Computed values

Sc3InN4 (Cmmm), +2.4% biaxial strain in the (001) plane / GGA-PBE / volume: 12 Å³ per atom
ordered Hf₀.₂₅Ti₀.₇₅ (Imm2, no. 44) / PET-MAD-S 1.6 (machine-learned potential) / volume: 19 Å³ per atom
Au₂CdSiSe₄ (I4̄, no. 82) / MACE-MPA-0 (machine-learned potential) / volume: 26 Å³ per atom
BiAlO₃ (P6₃/mmc, no. 194) / r²SCAN / volume: 13 Å³ per atom